Computed values

compound & case & functional & remark & dissociation energy into adsorbed 4-atom and 2-atom clusters [eV] & dissociation energy into adsorbed 3-atom and 3-atom clusters [eV] \\
\hline
adsorbed Mn cluster of size n = 6 on Ti(0001) & putative global minimum, unreacted with the surface & r²SCAN+rVV10 & this method missed its lab check; rests on an intact structure that is metastable against reacting with the surface; the slab's magnetism may be an artefact; a cluster changed between flat and heaped in this method; its magnetic state differs between methods & 0.51 & 0.38 \\